| compound | system | method | remark | result |
|---|---|---|---|---|
| thermal ALD of CuAl2 on Al/Cu-terminated θ-CuAl2(101) from Cu(dmap)2, then AlI3, then H2 | doses: 10 Pa for 2 s then 100 Pa for 10 s then 100 Pa for 10 s, with 5 s purges, dmap: 1-dimethylamino-2-propoxide | a mean-field microkinetic model on r2SCAN+rVV10//rev-vdW-DF2 (worse than guessing on published processes) | this model missed its lab check; the precursor already loosens a ligand as it lands; the model has no sink for the precursor's carbon, so any that stays limits growth; saturation is unsure, as dense layers rebuild the surface; no growth of CuAl2, with solid Al2O3 favoured; that may be false, as this functional puts deposition too far uphill; not yet steady | net Al growth per cycle at 400 °C 0.021 atoms/nm²; net Cu growth per cycle at 400 °C 0.017 atoms/nm² |
| hydroxylated α-Al2O3(0001), with 15.3 bridging OH per nm² | band of the O-H stretch of OH bonded to two Al (2 modes per cell) at the reacting site after the step O-H* + O-SiMe2(NMe2)* → (O)2SiMe2* + HNMe2 (earlier: SiMe2(NMe2)2 binds at O-H and loses NMe2 as HNMe2), 1.4 nm² cell | r2SCAN+rVV10 | the product may have lower forms | bond length averaged over the stretching bonds 0.957 Å; Cartesian interatomic force constant along the bond 51.0 eV/Å² |
| β-Si3N4 | O–P defect pair (O_i–P_Si), net spin 1 μB at charge -2 and 0 μB at charge -3, in a metastable form at charge -2 | DD-r2SCAN | it has rearranged away from the named sites; one charge is never the lowest (negative U) | mass-weighted atomic displacement between the relaxed -2 and -3 charge states 1.81 amu^½ Å; max. atomic displacement, -2/-3 0.29 Å |
| cassiterite (SnO2) | Pt-on-Sn substitution (Pt_Sn), net spin 1 μB at charge +1 and 0 μB at charge 0 | DD-r2SCAN | such values missed their lab check | luminescence band width at 0 K for capture of an electron by the defect with charge +1 0.53 eV |
| m-Hf0.5Zr0.5O2 (space group P21/c) with substitutional La at 6.25% of cation sites and H at 3.12% of anion sites | stress-free, one quasi-random Hf15Zr15La2O62H2 cell | r2SCAN meta-GGA | not checked against measurements | ε∞ (mean) 4.71 |
| Ru(0001)-(1×1)-H with H in all fcc hollows | N atom (in C10H31N5Ta, which has no bond to the surface; bonded to 2 C and Ta; N-C 1.45 Å, N-Ta 1.99 Å; one of 3 alike) of reacted Ta(NMe2)5 (turned into C10H31N5Ta (with H from the slab, with no bond to the surface)), coverage 0.99 per nm² | PBEsol ΔSCF on r2SCAN+rVV10 geometries | not checked against measurements; other products may be lower; the hole is probably overscreened in this small cell; a charge-transfer final state, so the main line may lie higher | core-level N 1s binding-energy shift (relative to N bonded to 2 C and Ta in gaseous Ta(NMe2)5, a mean over 5 such atoms, after adding the adsorbate-free surface's work function) 2.03 eV |
| SiHCl2–Cl bond-breaking step SiHCl3* → SiHCl2* + Cl* on Si-terminated Mo3Si(110) with 3.0 CO nm⁻² preadsorbed | 1.35 nm² cell | rev-vdW-DF2 | this method missed its lab check on clean surfaces' barriers; DFT didn't follow the whole path; the clean surface's value is doubtful | coverage-induced shift of the transition-state energy from its clean-surface value, both relative to the gas phase 0.02 eV |
| α-cristobalite SiO2(101) with a single-silanol density of 4.9 nm⁻² | band of the O-H stretch of OH bonded to Si (one mode per cell) at the reacting site before the step O-MoOCl3* + NH3 → O-MoOCl2(NH2)* + HCl (earlier: MoOCl4 binds at O-H and loses Cl as HCl), 1.6 nm² cell | rev-vdW-DF2 | - | bond length averaged over the stretching bonds 0.973 Å |